formula; symmetry; system; functional; remark; result
Ta2W2CN3; Cmm2; Hf substituting for W, 1 in 8; DFT (LDA); -; N(E) within ~0.4 eV of E_F 0.132 states/eV per atom
hexagonal Nb3TaN4; P-6m2; W incorporated on the Ta sublattice, substitution level 1/4; DFT (LDA); -; N(E) within ~0.4 eV of E_F 0.096 states/eV per atom
cubic AlLaLi2; Fm-3m; neutral La vacancy, 32-atom simulation cell; DFT (r2SCAN); -; N(E) within ~0.4 eV of E_F 0.478 states/eV per atom
trigonal VMoS3Se; P3m1; P incorporated on the Se sublattice, substitution level 1/4; vdW-DF2; -; "N(E) within ~0.4 eV of E_F 0.436 states/eV per atom; spin polarization around the Fermi energy -27.54 %; maximum local spin moment 0.845 Bohr magnetons"
rhombohedral Ti4HfN5; R-3m; -; DFT (r2SCAN); -; N(E) within ~0.4 eV of E_F 0.394 states/eV per atom
tetragonal Ir3Y5; P4/ncc; La incorporated on the Y sublattice (10-fold site), substitution level 1/20; DFT-PBE; -; N(E) within ~0.4 eV of E_F 0.684 states/eV per atom
hexagonal VWS4; P-6m2; Br incorporated on the S sublattice (next to 3 V), substitution level 1/16; PBE+D3(BJ); -; N(E) within ~0.4 eV of E_F 0.314 states/eV per atom
NbMoSe2Te2; P-6m2; Ta substituting for Nb, 1 in 4; r2SCAN+rVV10; doubtful; N(E) within ~0.4 eV of E_F 0.405 states/eV per atom
orthorhombic SnCu2Ag; Cmcm; neutral Sn vacancy, 32-atom simulation cell; DFT (r2SCAN); -; N(E) within ~0.4 eV of E_F 0.267 states/eV per atom
monoclinic Si8C7Ge; Pm; B incorporated on the C sublattice (site 7 of 7), 7.14% B substitution; DFT-PBE; -; N(E) within ~0.4 eV of E_F 0.039 states/eV per atom
orthorhombic Al6NbTa; Cmmm; Hf incorporated on the Nb sublattice, -0.75% (010) epitaxial strain ({001} in tetragonal indexing), dopant fraction 1/4; DFT-PBE; -; N(E) within ~0.4 eV of E_F 0.193 states/eV per atom
CaPdAuSi2; F222; -; DFT (r2SCAN); -; N(E) within ~0.4 eV of E_F 0.389 states/eV per atom